trigonal Cd₃S₂Se in P3m1, (112̄0) facet, slab thickness = 4.3 Å by revPBE (remark: doubtful: it includes the strain energy of another functional's geometry) => E_surf 0.19 J/m^2